Computed values

[r²SCAN] GaAg2Sc (space group P4/mmm, no. 123), cell parameters taken from ScPd2Ga: resistivity times mean free path, ρλ (in the basal plane) = 10.92 10⁻¹⁶ Ω m², resistivity times mean free path, ρλ (along c) = 16.75 10⁻¹⁶ Ω m²